Simulation summary

According to PBEsol, Sc2Hf2TaSi3 (Cmcm) has a formation energy of -0.71 eV per atom. Experiment gives GaTeBr (phase not stated) a density of 4.83 g/cm³. According to r2SCAN+rVV10, GaTeBr (Pnnm) has a density of 4.98 g/cm³, an energy above competing phases of -48 meV/atom and a cohesive energy of 3.01 eV/atom. At the HSE06 level, GdRuO4 (C2/c) shows a computed least direct gap of 2.27 eV. According to r2SCAN, MnCo10Ga9 (I4/m) has a shear modulus of 89 GPa and a Young's modulus of 228 GPa. At the r2SCAN+rVV10 level, CsBa3Si4 (Pmmn) shows a net magnetic moment of 0.00 μB per atom. According to HSE06, Na2ZrO3 (C2/m) has a computed band gap of 6.10 eV. At the r2SCAN level, the (321) face of Sc4MgCu3 (Im-3m) shows a surface energy of 1.30 J/m². At the r2SCAN level, Fe2AlGe (Fm-3m) shows a computed band gap of 0.00 eV.